First-principles data

crystal, space group, case, functional, remark, result
Mg3Cu2 intermetallic, "P-3m1, no. 164", -, PBEsol, without LO-TO splitting, highest optical phonon frequency at Γ 289 cm^-1
Cr2GaC (chromium gallium carbide), "C2/m, no. 12", -, r²SCAN, doubtful, highest zone-center phonon frequency of the computed cell 647.2 cm^-1
ordered Sr0.5Ca0.5TiO3, "Imm2, no. 44", -, PBEsol, -, ⟨ε_∞⟩ 6.223; zero-frequency electronic refractive index (directional average) 2.495
HfMnRu2 intermetallic, "P4/mmm, no. 123", -, HSE06, without LO-TO splitting, highest optical phonon frequency at Γ 248 cm^-1
CaLa2SiN, P4/mmm, -, HISS, -, volume per atom 24 Å³/atom
WS (tungsten monosulfide), "I41md, no. 109", fixed NbS cell, PBEsol, without LO-TO splitting, highest optical phonon frequency at Γ 364 cm^-1
tantalum tin selenide (TaSn3Se8), "P2/m, no. 10", -, r²SCAN, -, theoretical band gap 0.0 eV
Cl4Cs2F2Mn, "I4/mmm, no. 139", -, HSE06, -, theoretical band gap 2.1 eV
Lu2NO, "R-3m, no. 166", -, HSE06, -, min. optical phonon freq. at Γ (imag. as negative) 119.3 cm^-1
La2Ir intermetallic, "Pnnm, no. 58", -, HSE06, doubtful, electronic DOS in a window of about ±0.4 eV centered on the Fermi energy 0.656 states/eV per atom
Au3S3SeV, "R3m, no. 160", -, r²SCAN, without LO-TO splitting, highest optical phonon frequency at Γ 368 cm^-1
ordered Hf0.5Zr1.5N2Se, "Cm, no. 8", -, PBEsol, -, hole effective mass (harmonic mean over directions) 0.396 m_0; modulus of rigidity (Hill average) 83.61 GPa; Young's modulus E in the Hill approximation 214.1 GPa; highest zone-center phonon frequency of the computed cell 666.6 cm^-1; ΔH_mix relative to Hf2N2Se (P-3m1) and Zr2N2Se (P-3m1) 0.192 meV/atom; Poisson's ratio (Voigt–Reuss–Hill average) 0.280